1. low-density amorphous InGaZnO₄ (5.53 g/cm³), In atom (bonded to 6 O; 3.85 Å from the defect) at an O vacancy holding two H (charge 0; as two H on metals; the missing O was bonded to 1 In, 1 Ga and 1 Zn; nearest metals Zn at 2.6 Å, In at 2.6 Å, Ga at 2.7 Å, Zn at 2.9 Å and Zn at 3.2 Å): r²SCAN (remark: not checked against measurements; a learned potential made the glass; with the core hole its sign may differ) In 1s binding energy shift without final-state effects, relative to the In average in the defect-free film -0.13 eV, initial-state In 1s core-level binding energy shift relative to the same atom in the defect-free structure 0.10 eV